| Compound | System | Method | Remark | Result | expt. |
|---|---|---|---|---|---|
| beta′-MoO3 | wavelength: 355, thickness: 2000, diameter: 50, bias: 3, gap: HSE06, bands: semilocal, permittivity: 178 | HSE06, with r2SCAN's spin-orbit correction | with an input set by hand | calculated band gap in the photodiode 2.83 eV | - |
| alpha-PbO2-type O2Ti | - | DFT (r2SCAN) | - | formation energy -3.32 eV per atom | O2Ti (phase not stated): formation enthalpy -944.7 kJ/mol (298 K) |